LAK on r2SCAN geometries predicts that an O atom (bonded to 2 Ga and 1 Zn; 3.11 Å from the defect) at an O vacancy holding two H (charge +2; as one H on metal and a hydroxyl; the missing O was bonded to 2 In and 1 Zn; nearest metals In at 2.0 Å, Zn at 2.5 Å, Zn at 2.8 Å, Zn at 3.7 Å and Ga at 4.0 Å) in low-density amorphous InGaZnO4 (4.75 g/cm³) (remark: such values missed their lab check; a learned potential made the glass; includes a lasting rearrangement of the glass) has a quadrupole coupling C_Q of ¹⁷O of -4.19 MHz.